{"compound": "SiOCH model surface of methylated a-SiO2 (2.8 Si-CH3/nm², 1.4 OH/nm²)", "system": "reaction O-H* + Ru(cymene)(chd) → O-Ru(chd)(cymene·H)* (Ru(cymene)(chd) = (1,3-cyclohexadiene)(p-cymene)ruthenium) at a full inhibitor layer of bis(dimethylamino)dimethylsilane (bound by SiMe2(NMe2)2 + H* → SiC4H12N* + C2H7N; 0.7 per nm²), surface cell area 1.45 nm²", "method": "r²SCAN+rVV10", "remark": "an unconfirmed saddle; one patch of a glass that a learned potential made; the slab may have a lower form", "TS bond length of the reacting H–C pair [Å]": 1.38, "TS bond length of the reacting Ru–O pair [Å]": 2.13, "TS bond length of the reacting O–H pair [Å]": 1.25, "TS bond length of the reacting Ru–C pair [Å]": 3.25}
{"compound": "amorphous InGaZnO4 of low density (5.53 g/cm³)", "system": "O atom (bonded to 3 In; 2.63 Å from the defect) at an O vacancy holding one H (charge -1; as H on metal; the missing O was bonded to 2 In and 1 Zn; nearest metals Zn at 1.7 Å, In at 1.7 Å, In at 2.3 Å, Zn at 3.2 Å and In at 3.3 Å)", "method": "DFT (r2SCAN)", "remark": "such values missed their lab check; a learned potential made the glass; metals trap two of the electrons, and in HSE06 such forms are almost never as stable as charge +1; the sign means little, as η is near 1", "C_Q (e²qQ/h) of ¹⁷O [MHz]": 3.41, "asymmetry parameter η of the electric field gradient tensor": 0.92}
{"compound": "amorphous phase of In-Ga-Zn-O with 2:1:1 cation stoichiometry", "system": "O atom (bonded to 1 In, 1 Ga and 2 Zn; 3.34 Å from the defect) at an O vacancy holding one H (charge +1; as H on metal; the missing O was bonded to 3 In and 1 Zn; nearest metals Zn at 1.9 Å, In at 2.2 Å, In at 2.4 Å, In at 2.6 Å and In at 3.5 Å)", "method": "LAK on r²SCAN geometries", "remark": "such values missed their lab check; a learned potential made the glass", "C_Q (e²qQ/h) of ¹⁷O [MHz]": 2.25}
{"compound": "NbCl5 adsorbed on a bare RuAl(110) slab", "system": "adsorbed as the whole molecule, 1.00 per square nanometre", "method": "r²SCAN+rVV10", "remark": "at best metastable, as a reacted form is lower in r2SCAN+rVV10", "substrate deformation energy E_def,sub [eV]": 0.76, "E(adsorbate in adsorbed geometry) − E(relaxed free adsorbate) [eV]": 2.09, "interaction energy of the deformed adsorbate and surface [eV]": -6.83, "nonlocal dispersion contribution to the adsorption energy [eV]": -0.75, "change in vibrational zero-point energy (ZPE) due to adsorption [eV]": 0.02, "highest normal-mode wavenumber of the adsorbate in the harmonic approximation [cm-1]": 343}
{"compound": "rutile SnO2", "space_group": "P42/mnm", "system": "N on O's site, charge +1, spin 1, about Cs symmetry, nucleus: Sn with 5 O at 1.99 to 2.06 Å and 1 N at 2.43 Å, 2.43 Å from the atom with the most spin", "method": "DD-PBE0 on HSE06 geometries", "remark": "this charge is never the stable one", "net spin within the atom's Voronoi cell [electrons]": 0.007}
{"compound": "Si(100)-(2×1), with one OH and one H on each dimer, and every OH on the same side of the row", "system": "band of the symmetric C-H stretch of CH2 bonded to C and N (the lower in wavenumber of 2 such; one mode per cell) at the reacting site after the step O-H* + Hf(NEtMe)4 → O-Hf(NEtMe)3* + HNEtMe, 1.2 nm² cell", "method": "r²SCAN+rVV10", "remark": "the product may have lower forms", "harmonic vibrational frequency [cm-1]": 2920, "Morse estimate of the anharmonic vibrational wave number [cm-1]": 2780, "harmonic freq. (deuterated, H → D) [cm-1]": 2121}
{"compound": "free pair of neutral zirconium and technetium atoms", "system": "lowest state found, referenced to the free atoms", "method": "scalar-relativistic MP2", "remark": "not checked against measurements; less sure, as one determinant describes the pair poorly; far from CCSD(T), as second order isn't enough", "interatomic potential energy U(r) at r = 1.5 Å [eV]": 4.713, "interatomic potential energy U(r) at r = 1.6 Å [eV]": -1.596, "interatomic potential energy U(r) at r = 1.8 Å [eV]": -7.001, "interatomic potential energy U(r) at r = 2 Å [eV]": -5.962}
{"compound": "SiOC(CH3)(CHC(CH3)(O))_ad → acac_ad + Si_ad on cobalt (0001)", "system": "acac: acetylacetonate", "method": "harmonic transition-state theory on optB88-vdW//rev-vdW-DF2", "remark": "the same calculation in rev-vdW-DF2 missed its lab check on barriers", "base-10 logarithm of the forward reaction rate constant in s⁻¹ at 200 °C": 7.7, "base-10 logarithm of the forward reaction rate constant in s⁻¹ at 300 °C": 8.5, "base-10 logarithm of the forward reaction rate constant in s⁻¹ at 400 °C": 9.1, "log10 of the reverse rate coefficient in s⁻¹ per surface site at 300 °C, for unit coverages of the reacting species": 9.7}